First-principles data

Compound; Space group; System; Theory; Result
MgNi3Si2; P63/mmc, no. 194; -; r2SCAN meta-GGA; total magnetic moment per atom 0.00 μB per atom
CaBe2N2; I4/mcm, no. 140; -; r2SCAN meta-GGA; largest eigenvalue of κ_lat (r2SCAN, phonon BTE, T = 300 K) 19.32 W/m-K
AlSb; P63/mmc; (20-23) surface; r²SCAN+rVV10; E_surf 0.59 J/m2
CdSiN2; I-42d, no. 122; (110) facet; r2SCAN meta-GGA; ionization energy 5.73 eV